DFT results

DFT (PBEsol) run on wurtzite ZnO, at 6 GPa finished: calculated E_g^dir = 0.735 eV [measured: ZnO (P63mc) at ambient pressure: band gap 3.3 eV (298 K)]